Computed values

When Tl$_{4}$CeTe$_{4}$ (C2/m) is calculated with r2SCAN+rVV10, the energy of formation is -0.69 eV per atom.
We ran r2SCAN+U on Mn$_{9}$(PO$_{4}$)$_{8}$ (P-1) and found that its energy of formation is -2.30 eV per atom.
When Co$_{2}$Pt$_{2}$O$_{7}$ (Fd-3m) is calculated with r2SCAN+U, the energy of formation is -0.85 eV per atom.
We ran r2SCAN+rVV10 on C$_{6}$N$_{4}$S$_{2}$Cl$_{2}$ (P2$_{1}$/c) and found that its energy of formation is 0.17 eV per atom.
When Ba$_{2}$TiSeS$_{3}$ (Immm) is calculated with r2SCAN+rVV10, the energy of formation is -2.03 eV per atom.
When LiSrGe$_{2}$ (Pnma) is calculated with r²SCAN, the energy of formation is -0.61 eV per atom.
We ran r²SCAN on Dy3NS3 (Pnma) and found that its energy of formation is -2.31 eV per atom.
We ran r²SCAN on Zr$_{2}$AuO (Cmcm) and found that its energy of formation is -1.64 eV per atom.